Computed values

1. underdense amorphous InGaZnO4 of density 5.53 g/cm³, O atom (bonded to 2 Ga and 1 Zn; 3.40 Å from the defect) at an O vacancy holding one H (charge +1; as H on metal; the missing O was bonded to 3 In and 1 Zn; nearest metals In at 1.8 Å, In at 2.5 Å, In at 2.8 Å, In at 2.9 Å and Zn at 3.0 Å): DFT-r2SCAN (remark: such values missed their lab check; a learned potential made the glass) quadrupole coupling C_Q of ¹⁷O 4.79 MHz, field-gradient asymmetry η 0.81